Computed values

Calculations on Pb6Se3Te5Zn2 (Amm2) with AM05 yield an energy of formation of -0.34 eV per atom.
With r2SCAN meta-GGA, we obtain for AlN6Sc3Y2 (C2) an energy of formation of -1.85 eV per atom.
Calculations on TiVC2 (R-3m) with DFT-LDA (remark: doubtful: it includes the strain energy of another functional's geometry) yield an energy of formation of -0.78 eV per atom.
Calculations on Al10GaInN12 (C2/m) with DFT-LDA (remark: doubtful: it includes the strain energy of another functional's geometry) yield an energy of formation of -1.28 eV per atom.